DFT results

compound & symmetry & case & functional & remark & result \\
\hline
ordered AlSb$_{0.125}$As$_{0.875}$ & F$\bar{4}$3m & - & derived from a search for surface states (r²SCAN) & - & semilocal E$_g$(surface)/E$_g$(bulk) 81 % \\
LaNiIn & P$\bar{6}$2m & - & r²SCAN & - & B$_0$ 77 GPa \\
Rb$_{24}$Pb$_7$SnF$_{48}$ & P1 & nonmagnetic calculation & r²SCAN & - & ρ$_{calc}$ 4.61 g/cm3; atomisation energy per atom 3.79 eV per atom \\
(1 0 $\bar{1}$) Ba$_2$MgO$_3$ surface & C2/c & - & the study of adsorption in HSE06+D4 (starting from r²SCAN's structures) & - & adsorption energy ΔE_F calculated with HSE06+D4 0.061 eV \\
full-Heusler Fe$_2$VAl & - & - & r²SCAN+rVV10 & - & ρ$_{calc}$ 7.02 g/cm3; E$_{compound}$ − E$_{competing}$ phases -60 meV atom⁻¹; atomisation energy per atom 4.90 eV per atom \\
Cd$_2$GeAs$_4$ & Pnma & H at an interstitial site (H$_\text{i}$) & the study of a defect in HSE06 (with r²SCAN's lattice and size correction) & - & HSE06 ΔE$_{form}$(H_i, q = +1) at the top of the valence band with the chemical potential taken from H$_2$ gas 1.14 eV \\
RbGdPdO3 & C2/m & (001) surface & r²SCAN+rVV10 & - & ionization potential (IP) 2.01 eV \\
NiSb2O6 & P42/mnm & - & r²SCAN & - & elongation of the equilibrium crystal shape 1.26; flatness of the Wulff construction 1; proportion of the equilibrium particle surface occupied by the dominant facet type 30 %; weighted surface energy of the Wulff shape 1.55 J/m2; E$_{form}$ (5 nm NP) -1.383 eV per atom; equilibrium crystal shape (ECS) sphericity Ψ 0.95 \\
(1 1 2) Ni$_2$Se surface & P4/nmm & nonmagnetic calculation & r²SCAN & perhaps lowered by a distortion & surface energy 0.18 J/m2 \\
CuInSnSe$_4$ & I$\bar{4}$ & Al at an interstitial site (Al$_\text{i}$) & a hydrogen-like model (on r²SCAN's band mass) & a hydrogen-like estimate & donor ionisation energy E$_C$ − E$_D$ calculated with HSE06 0.01 eV \\
Ho$_3$Co$_2$Ge$_4$ & C2/m & - & r²SCAN & - & B$_0$ 102 GPa \\
Ag2Ga2TeSe3 & C2 & - & HSE06 & - & calculated min. direct gap 1.36 eV \\
(1 0 3) Co$_3$Al$_2$Si surface & P4/mmm & - & r²SCAN & on (103), O next to Al, H to Co & DFT-r2SCAN reaction barrier for H$_2$O dissociation from the adsorbed molecular precursor 0.44 eV; H$_2$O dissociation barrier starting from the gas-phase molecule at the r2SCAN level 0.09 eV; TS energy for H$_2$O bond scission calculated with the r2SCAN meta-GGA 0.093 eV \\
Er$_2$MgSe$_4$ & Fd$\bar{3}$m & - & r²SCAN+rVV10 & - & formation enthalpy -1.98 eV per atom \\
Pd$_5$BiSe & P4/mmm & - & r²SCAN & - & formation enthalpy -0.21 eV per atom \\
La$_4$PtSe$_3$ & Cmmm & - & HSE06 & - & calculated electronic band gap 0.00 eV \\